DFT results

Ge on Si's site next to a vacancy of O in α-quartz SiO2 (space group P3221) (charge 0, atom: Ge with 3 O at 1.77 to 1.78 Å and 1 Si at 2.45 Å, part of the defect) was studied in PBEsol ΔSCF on r²SCAN geometries (remark: such values missed their lab check), where its core-level Ge 2p binding-energy shift (relative to Ge on Si's site at charge 0) equals -0.69 eV.
Within LAK on r²SCAN geometries, a Zn atom (bonded to 5 O; 3.78 Å from the defect) at interstitial H (charge -1; as a hydroxyl; nearest metals Ga at 2.5 Å, In at 2.6 Å, In at 2.8 Å, In at 2.8 Å and In at 3.1 Å) in reduced-density amorphous InGaZnO4 (ρ = 5.24 g cm⁻³) (remark: such values missed their lab check; a learned potential made the glass; metals trap two of the electrons, and in HSE06 such forms are almost never as stable as charge +1) is found to have a quadrupole coupling C_Q of ⁶⁷Zn of 19.1 MHz.